| compound | symmetry | case | functional | remark | average electron effective mass [m0] |
|---|---|---|---|---|---|
| CH3Cl3Sn | Pnma | +1.2% shear strain between [001] and [010] | rVV10 | - | 0.67 |
| K2MoOCl5 | I4mm | -3% uniaxial strain along [100] | DFT (PBEsol) | doubtful | 1.47 |
| Al2Ga3P2Sb3 | I-4m2 | - | TASK | - | 0.15 |
| PbSr2B3P3O15 | C2 | - | r2SCAN meta-GGA | doubtful | 2.15 |
| CdGeO3 (cadmium metagermanate) | R-3c | constrained to the ZnGeO3 lattice | DFT (PBEsol) | - | 0.22 |
| Cu2Mg2Sr3As4 | P-3m1 | - | r2SCAN+rVV10 | - | 0.64 |
| Pb6STe5 | C2/m | +2% biaxial strain in the (010) plane, other dimensions held | r2SCAN meta-GGA | - | 0.16 |
| AlLaOSe2 | P4/nmm | - | MGGAC | - | 1.23 |
| AgRb2Br7 | I4/mmm | - | r2SCAN meta-GGA | - | 0.21 |
| Ca2LiNaBr6 | R3 | - | DFT (PBEsol) | - | 0.33 |
| BeCd2SSe2 | Cm | - | r2SCAN meta-GGA | - | 0.17 |
| In3GaAl2Sb5P | Cm | - | r2SCAN meta-GGA | - | 0.06 |
| ZnNaCsS2 | C2/c | under uniaxial strain of +3% in the [100] direction, other dimensions fixed | r2SCAN meta-GGA | - | 0.28 |
| tetragonal cesium lead bromide | - | under uniaxial strain of -3% in the [001] direction, other dimensions fixed | TASK | doubtful: the result may have an error that comes from the set-up or the analysis | 0.29 |
| SeOH2 | Pca21 | - | TASK | - | 0.72 |
| C28H14O6 | P21/c | - | MVS | - | 2.90 |